amorphous SiO₂ with 4.1 OH per 100 Å² of surface, MoOCl4 adsorbed on a full inhibitor layer of (dimethylamino)trimethylsilane (bound by SiMe3(NMe2) + H* → SiC3H9* + C2H7N; 2.8 per nm²), surface cell area 1.45 nm², p = 10 Pa
functional: transition-state theory on HSE06-D3(BJ)//r2SCAN+rVV10
remark: not checked against measurements; one patch of a glass that a learned potential made; the slab has a lower form; with estimated vibrations
log10 of the fractional coverage of physisorbed or chemisorbed intact molecules in equilibrium with the gas at 400 °C, not counting reactions: -8.8

amorphous Si₃N₄ with surface densities of 4.3 NH₂ and 4.3 NH per nm², methoxo(methyl)bis(methylcyclopentadienyl)hafnium adsorbed on a full inhibitor layer of acetylacetone (enol) (bound by Hacac + NH2* → C5H7O2* + NH3; 3.4 per nm²), less one molecule per cell,, surface cell area 1.16 nm², p = 10 Pa
functional: transition-state theory on rev-vdW-DF2//r2SCAN+rVV10
remark: not checked against measurements; one patch of a glass that a learned potential made; the slab has a lower form; with estimated vibrations
log10 of the fractional coverage of physisorbed or chemisorbed intact molecules in equilibrium with the gas at 250 °C, not counting reactions: -8.1